compound; symmetry; system; functional; remark; result
dehydrated a-SiO₂ surface carrying free OH groups (1.4 per nm²) alongside strained, exposed Si atoms; -; Ta atom (bonded to 5 Cl, and to O of the surface) of intact adsorbed TaCl5, surface coverage 0.69 nm⁻²; HSE06 ΔSCF on r²SCAN+rVV10 geometries; "not checked against measurements; one small patch, and a learned potential made the glass; the surface is metastable, as it has a lower form; at best metastable, as a reacted form is lower; a bond of the surface opens; less sure for a transition metal in a compound"; core-level Ta 4f7/2 binding-energy shift (relative to Ta bonded to 5 Cl in gaseous TaCl5) -2.28 eV
a-InGaZnO₄ model prepared by cooling at 270 K/ps; -; "12 non-hydroxyl O atoms (those within 4 Å of the defect) at interstitial H (charge -1; as a hydroxyl; nearest metals Zn at 2.5 Å, In at 2.7 Å, Ga at 2.9 Å, In at 3.0 Å and In at 3.0 Å)"; r²SCAN; "not checked against measurements; a learned potential made the glass; it may ionize in a larger cell; metals trap two of the electrons, and in HSE06 such forms are almost never as stable as charge +1; without the cell's charged background, about 0.2 eV higher per unit of positive charge"; mean initial-state O 1s binding-energy shift (relative to the same atoms without the defect) -0.08 eV
SiHF₃(ads) → SiF₃(ads) + H(ads) on the W(110) surface; -; -; harmonic transition-state theory on optB88-vdW//rev-vdW-DF2; "the same calculation in rev-vdW-DF2 missed its lab check on barriers; it probably has a faster way to split; no saddle was found on the path"; "log10 of the forward rate constant in s⁻¹ (200 °C) 12.3; log10 of the forward rate constant in s⁻¹ (300 °C) 12.5; log10 of the forward rate constant in s⁻¹ (400 °C) 12.7; log10 of the backward rate constant in s⁻¹ (300 °C, per site at unit coverages) 0.4; log10 of the reaction probability per collision from the gas (300 °C) -0.5"
c-Si; -; complex formed by a substitutional In dopant and a substitutional Al dopant (In(Si)–Al(Si)), charge -1, spin 1/2, about C3v symmetry, nucleus: Si with 4 Si at 2.35 to 2.36 Å, 7.92 Å from the atom with the most spin, mean of 3 alike; DD-PBE0 on HSE06 geometries; -; net spin on the atom (in its Voronoi cell) 0.013 electrons
amorphous HfO2 with 6.7 OH per nm²; -; reaction O-H* + Ru(dmbd)(CO)3 → O-Ru(CO)3(dmbd·H)* (Ru(dmbd)(CO)3 = tricarbonyl(2,3-dimethylbutadiene)ruthenium), 1.19 nm² cell; r²SCAN+rVV10; "this method missed its lab check on barriers; a lower path may exist; one patch of a glass that a learned potential made"; "activation barrier (from the adsorbed state) 1.83 eV; transition-state energy (relative to the separated reactants) 0.74 eV"
*SiH₂N(C(CH₃)(NCH₃))(CH₃) → *Me-amd + *SiH₂ over Ru(0001); -; Me-amd: N,N'-dimethylacetamidinate; rev-vdW-DF2; this method missed its lab check; activation barrier from the adsorbed reactant 0.38 eV
β-Ga2O3; C2/m; interstitial O next to interstitial O, charge -2; r²SCAN; such values missed their lab check; initial-state O 1s binding-energy shift from the perfect crystal (mean over 2 atoms 4.7 Å from the defect's centre) -0.98 eV
W-site Zr in free-standing 2H-WTe₂ single layer; -; -; dielectric-dependent range-separated hybrid r²SCAN; such values missed their lab check; "transition level above valence band (+1/0) 0.12 eV; transition level below conduction band (+1/0) 1.78 eV; transition level relative to the vacuum level (+1/0) -5.08 eV; transition level above valence band (0/-1) 0.75 eV; transition level below conduction band (0/-1) 1.15 eV; transition level relative to the vacuum level (0/-1) -4.45 eV"
InCl₃ adsorbed on the clean Rh(111) surface; -; molecular adsorbate, areal density 1.01 nm⁻²; r²SCAN+rVV10; at best metastable, as a reacted form is lower in r2SCAN+rVV10; "deformation energy of the surface 0.37 eV; deformation energy of the adsorbate 1.89 eV; interaction energy of the deformed adsorbate and surface -5.29 eV; nonlocal dispersion term of the adsorption energy -0.69 eV; zero-point energy change on adsorption 0.00 eV; highest harmonic wavenumber of the adsorbate 230 cm-1"
AlN(101̄0) with 1 ML NH₂ atop surface Al and 1 ML H atop surface N (one per site); -; band of the symmetric N-H stretch of NH2 bonded to Al (one mode per cell) at the reacting site after the step N-H* + Hf(NEtMe)4 → N-Hf(NEtMe)3* + HNEtMe, 0.9 nm² supercell; rev-vdW-DF2; "not checked against measurements; the product may have lower forms"; infrared intensity (per cell, field normal to the surface) 5.7 km/mol
OSG (SiCOH) with one methyl group per three Si atoms (modeled as Si₃₀C₁₀O₅₅H₃₀); -; reaction Si-O + H2 → Si-H + H-O of one molecule with one Si-O bond, in the product structure for one 1.62 Å bond of the attacked SiO4 unit, selected for low transition-state energy, the leaving O bridging 2 Si at an angle of 122°; r²SCAN+rVV10; the glass is a bond-switching model; "distance from the attacked Si to the leaving O 3.16 Å; distance from the attacked Si to the molecule's attacking H 1.46 Å; distance from the molecule's attacking H to the transferred H 2.49 Å; distance from the leaving O to the transferred H 0.97 Å"
Si2H6 adsorbed on Mo(110) precovered with 1.7 (CH3)3CN per nm²; -; 1.75 nm² cell; r²SCAN+rVV10//rev-vdW-DF2; "the same calculation in rev-vdW-DF2 missed its lab check on clean surfaces; an adsorbed state may be short-lived; only a state on top of the layer, and a chemisorbed one may have been missed; it may split as it lands"; adsorption energy (negative if bound) -0.31 eV